Calculated properties

Q: What does vdW-DF2 give for Ti6TaIn5 (space group Cmmm, No. 65) (remark: doubtful: it includes the strain energy of another functional's geometry)?
A: The ΔHf is 0.13 eV atom⁻¹.

Task: estimate the optB86b-vdW result for MnPdNi6 (space group P-6m2, No. 187) (remark: doubtful: it includes the strain energy of another functional's geometry).
Answer: ΔHf 0.00 eV atom⁻¹

Q: What does SOGGA give for Li substituting for Mg (12-fold site) in Mg8YAg4 (space group C2/m) (1 in 16) (remark: doubtful: it includes the strain energy of another functional's geometry)?
A: The substitution energy E_sub is 0.09 eV.

Task: estimate the PBEsol result for a substitutional Ga impurity at the In site in Mg6RhIn2 (space group P31m, No. 157) (1 in 12) (remark: doubtful).
Answer: density of states N(E) averaged over approximately EF ± 0.4 eV 0.375 states/eV per atom

Task: estimate the r²SCAN+D3(BJ) result for BeCdSe2(010) surface (space group Pmc2_1, No. 26) (20.9 Å film).
Answer: conduction band minimum below the vacuum level 3.46 eV

Task: estimate the HSE06+D3(BJ) result for a sheet of PtTeSe4 (space group P-1, No. 2) (1 layer).
Answer: computed E_gap 1.15 eV

Q: What does optPBE-vdW give for Mg2ZrTiO6 (space group P2_1/c, No. 14)?
A: The harmonic average of the effective mass of holes over crystal directions is 0.808 m_0.

Task: estimate the BEEF-vdW result for a neutral missing P atom (site 1 of 3) in Al7P3As4 (space group R3m, No. 160) (56-atom cell, from the pure elements) (remark: doubtful: it includes the strain energy of another functional's geometry).
Answer: defect formation energy 3.95 eV